Simulation summary

a shorted capacitor of polar (Pca21) ZrO2 (111) between Ru(0001) electrodes, 6 cation planes thick, hcp Ru strained to fit the film, abrupt single-domain model, polarization counted from cubic fluorite, with 1 O removed for each outermost cation at its top interface, at the top electrode by TASK on r2SCAN+rVV10 geometries (remark: the same calculation in r2SCAN+rVV10 missed its lab check; includes any change in the interface's bonding) → change in the electron barrier on polarization switching (pointing away from the electrode minus toward it) 0.30 eV
a shorted capacitor of polar (Pca21) Hf0.5Zr0.5O2 (001) between W(110) electrodes, 10 cation planes thick, ordered alloy, bcc W strained to fit the film, abrupt single-domain model, polarization counted from cubic fluorite by LDA on r2SCAN+rVV10 geometries (remark: the same calculation in r2SCAN+rVV10 missed its lab check; includes any change in the interface's bonding) → change in the electron barrier on polarization switching (pointing away from the electrode minus toward it) -0.44 eV
ferroelectric o-phase (Pca21) HfO2 (001) layer between two grounded Au (111) contacts, 8 cation layers thick, fcc Au strained to match the film, abrupt interfaces, single domain, polarization referenced to cubic fluorite by PBEsol with a finer k-mesh on r2SCAN+rVV10 geometries (remark: the same calculation in r2SCAN+rVV10 missed its lab check; an electrode reconstructed; includes any change in the interface's bonding) → change in the electron barrier on polarization switching (pointing away from the electrode minus toward it) -0.13 eV
a shorted capacitor of wurtzite Al0.86Sc0.14N (0001) between Rh(111) electrodes, 8 cation planes thick, ordered alloy with zigzag chains of the rarer cation, fcc Rh strained to fit the film, abrupt single-domain model by PBEsol on r2SCAN+rVV10 geometries (remark: the same calculation in r2SCAN+rVV10 missed its lab check; includes any change in the interface's bonding) → change in the electron barrier on polarization switching (pointing away from the electrode minus toward it) -0.10 eV
a shorted capacitor of polar (Pca21) Hf0.5Zr0.5O2 (001) between Ti-ended TiN(111) electrodes, 8 cation planes thick, ordered alloy, rock-salt TiN strained to fit the film, abrupt single-domain model, polarization counted from cubic fluorite, with 1/2 O removed and 1/2 F added for each outermost cation at its top interface, at the bottom electrode by PBEsol with a finer k-mesh on r2SCAN+rVV10 geometries (remark: the same calculation in r2SCAN+rVV10 missed its lab check; includes any change in the interface's bonding) → change in the electron barrier on polarization switching (pointing away from the electrode minus toward it) 0.42 eV
metal-ferroelectric-metal stack of (111)-oriented Pca2_1 Hf0.5Zr0.5O2 and Pt(111) electrodes at zero bias, 6 cation planes thick, ordered alloy, fcc Pt strained to fit the film, abrupt single-domain model, polarization counted from cubic fluorite, with 1/2 O removed and 1/2 N added for each outermost cation at its top interface, at the bottom electrode by PBEsol on r2SCAN+rVV10 geometries (remark: the same calculation in r2SCAN+rVV10 missed its lab check; an electrode reconstructed; includes any change in the interface's bonding) → change in the electron barrier on polarization switching (pointing away from the electrode minus toward it) 0.06 eV
shorted capacitor of polar (Pca21) Hf0.5Zr0.5O2 (001) on Ti-ended TiN(111) and under Mo(110), 8 cation planes thick, ordered alloy, rock-salt TiN and bcc Mo strained to fit the film, abrupt single-domain model, polarization counted from cubic fluorite, at the top electrode by spin-polarized r2SCAN+rVV10 on geometries relaxed without spin (remark: the same calculation in r2SCAN+rVV10 missed its lab check; includes any change in the interface's bonding) → change in the electron barrier on polarization switching (pointing away from the electrode minus toward it) -0.16 eV
a shorted capacitor of wurtzite ZnO (0001) between N-ended TiN(111) electrodes, 8 cation planes thick, rock-salt TiN strained to fit the film, single domain by PBEsol with a finer k-mesh on r2SCAN+rVV10 geometries (remark: the same calculation in r2SCAN+rVV10 missed its lab check; an electrode reconstructed; an interface reacted; a band edge may be pinned at the Fermi level; includes any change in the interface's bonding) → change in the electron barrier on polarization switching (pointing away from the electrode minus toward it) 0.30 eV
a shorted capacitor of polar (Pca21) Hf0.5Zr0.5O2 (001) between Mo(110) electrodes, 8 cation planes thick, ordered alloy, bcc Mo strained to fit the film, abrupt single-domain model, polarization counted from cubic fluorite, with 1/2 O added for each outermost cation at its top interface, at the bottom electrode by PBEsol on r2SCAN+rVV10 geometries (remark: the same calculation in r2SCAN+rVV10 missed its lab check; includes any change in the interface's bonding) → change in the electron barrier on polarization switching (pointing away from the electrode minus toward it) 0.06 eV
shorted capacitor of tetragonal (P4mm) PbTiO3 (001) between Ru(0001) electrodes, 11 cation planes thick, ending in TiO2, hcp Ru strained to fit the film, abrupt single-domain model by PBEsol on r2SCAN+rVV10 geometries (remark: the same calculation in r2SCAN+rVV10 missed its lab check; a band edge is near the Fermi level in r2SCAN+rVV10, so carriers may spill into the film; electrons in the film probably pin an interface's barrier; includes any change in the interface's bonding) → change in the electron barrier on polarization switching (pointing away from the electrode minus toward it) 0.13 eV
short-circuited Pt(111)/wurtzite Al0.67Sc0.33N(0001)/Pt(111) capacitor, 8 cation planes thick, ordered alloy with zigzag chains of the rarer cation, fcc Pt strained to fit the film, abrupt single-domain model, with Ru in place of the metal of the electrode's first plane at its top interface, at the top electrode by RPBE on r2SCAN+rVV10 geometries (remark: the same calculation in r2SCAN+rVV10 missed its lab check; an electrode reconstructed; includes any change in the interface's bonding) → change in the electron barrier on polarization switching (pointing away from the electrode minus toward it) -0.20 eV
a shorted capacitor of wurtzite Al0.67Sc0.33N (0001) between Ti-ended TiN(111) electrodes, 8 cation planes thick, ordered alloy with zigzag chains of the rarer cation, rock-salt TiN strained to fit the film, single domain, with Al in place of the metal of the electrode's first plane at its top interface, at the top electrode by LDA on r2SCAN+rVV10 geometries (remark: the same calculation in r2SCAN+rVV10 missed its lab check; the electrode is strained by up to 5.6%; an interface reacted; includes any change in the interface's bonding) → change in the electron barrier on polarization switching (pointing away from the electrode minus toward it) -0.94 eV